| Compound | Case | Method | Remark | Result |
|---|---|---|---|---|
| Al-substituted anatase TiO2 with 2 Al on the Ti sublattice and 1 vacancy on the O sublattice per 8 f.u. | lowest arrangement found, (001) film at +2% biaxial strain, space group P-1 | r2SCAN+rVV10 | not checked against measurements | VBM O fraction 0.95; VBM Ti fraction 0.05; fraction of Ti character at the bottom of the conduction band 0.96 |
| BaSnO3 perovskite | (111) epilayer with +2% biaxial strain, sp. gr. R-3m | r2SCAN+rVV10 | not checked against measurements; functionals give different space groups | VBM O fraction 1; fraction of Sn character at the bottom of the conduction band 0.71; fraction of O character at the bottom of the conduction band 0.29 |
| Hf-doped SrTiO3 perovskite (1 Hf replacing Ti per 4 f.u.) | (001)-oriented film under -3% biaxial strain, space group P4 | r2SCAN+rVV10 | not checked against measurements; for one orientation of the dopants | VBM O fraction 0.96; fraction of Ti character at the bottom of the conduction band 0.96 |
| coherent rutile TiO2/GeO2 multilayer with periodic (101) stacking | alternating 2 and 1 cation layers, stress-free, space group P21/c | r2SCAN+rVV10 | not checked against measurements | VBM O fraction 0.99; fraction of Ti character at the bottom of the conduction band 0.84; fraction of O character at the bottom of the conduction band 0.11; fraction of Ge character at the bottom of the conduction band 0.05 |
| Ruddlesden-Popper Sr3Ti2O7 with 2 Al for Ti and 1 O vacancy in 2 formula units | lowest arrangement found, stress-free, space group Cmmm | r2SCAN+rVV10 | not checked against measurements | VBM O fraction 0.98; fraction of Ti character at the bottom of the conduction band 0.88; fraction of O character at the bottom of the conduction band 0.08 |
| anatase TiO2 co-doped with 1 Er and 1 Ta on Ti sites per 8 formula units | lowest in energy of the arrangements tried, cell shape and volume relaxed, space group P1 | r2SCAN+rVV10 | not checked against measurements; 4f levels left out | VBM O fraction 0.97; fraction of Ti character at the bottom of the conduction band 0.92; fraction of Ta character at the bottom of the conduction band 0.05 |
| perovskite SrTiO3 | (001) film clamped to the lattice of BaSnO3, space group Ima2 | r2SCAN+rVV10 | not checked against measurements | VBM O fraction 0.97; fraction of Ti character at the bottom of the conduction band 0.89; fraction of O character at the bottom of the conduction band 0.09 |
| Ca-doped SrTiO3 perovskite (4 Ca replacing Sr per 8 f.u.) | one quasi-random cell, (001) film at +1% biaxial strain, space group Pm | r2SCAN+rVV10 | not checked against measurements; for one orientation of the dopants | VBM O fraction 0.98; fraction of Ti character at the bottom of the conduction band 0.92 |
| Ba-doped SrZrO3 perovskite (4 Ba replacing Sr per 8 f.u.) | one quasi-random cell, stress-free, space group Pmm2 | r2SCAN+rVV10 | not checked against measurements | VBM O fraction 0.97; fraction of Zr character at the bottom of the conduction band 0.86; fraction of O character at the bottom of the conduction band 0.06 |
| layered Ruddlesden-Popper perovskite Sr2TiO4 | (001) epilayer with +0.5% biaxial strain, sp. gr. I4/mmm | r2SCAN+rVV10 | not checked against measurements | VBM O fraction 0.98; fraction of Ti character at the bottom of the conduction band 0.95 |
| TiO2 in the anatase structure | orthorhombic Imma film, (100) orientation, biaxial strain of -3% | r2SCAN+rVV10 | not checked against measurements; its symmetry isn't settled | VBM O fraction 0.97; fraction of Ti character at the bottom of the conduction band 0.98 |
| rutile TiO2 with 2 Ga for Ti and 1 O vacancy in 8 formula units | lowest arrangement found, (110) film clamped to the lattice of RuO2, space group P1 | r2SCAN+rVV10 | not checked against measurements; for one orientation of the dopants | VBM O fraction 0.99; fraction of Ti character at the bottom of the conduction band 0.86; fraction of Ga character at the bottom of the conduction band 0.07; fraction of O character at the bottom of the conduction band 0.07 |